Calculated properties

crystal  symmetry  case  method  remark  result
Al2STe2  Imm2  -  LDA  -  m_e* 0.36 m0
Y4Pd3Pt  P4/mmm  -  MACE-MPA-0 (machine-learned potential)  -  lowest Γ-point phonon frequency excluding acoustic modes (imaginary reported as negative) 36.16 1/cm
Se3V2  P-31c, trigonal  in the Cr2Se3 lattice  PBEsol  -  magnetic moment per atom 0.66 μ_B/atom
AgAlCoTi  I-4m2, tetragonal  -  EAM (force field)  doubtful: the cell is unstable against strain in DFT  c44 62.95 GPa; ν_H 0.340; polycrystalline longitudinal elastic wave velocity v_l 5.200 km/s; speed of sound (shear waves, polycrystal) 2.562 km/s; elastic Debye temperature θ_D 342.2 K
La5Se4Ti  I4/m, tetragonal  -  r²SCAN  -  magnetic moment per atom 0.58 μ_B/atom
Ba2InBiO6  Fm-3m  -  PBE0-1/3  -  theoretical energy band gap 2.13 eV
CuHfRu2  P4/mmm, tetragonal  -  rSCAN  -  volume 14.5 Å³/atom
BiNbO6Sr2  C2/m, monoclinic  -  HSE06  -  calculated density 6.472 g cm⁻³; ⟨d_NN⟩ 2.123 angstrom; cell length a 10.13 angstrom; b 5.914 angstrom; c-axis lattice parameter 5.955 angstrom; conventional unit cell angle β 124.4 °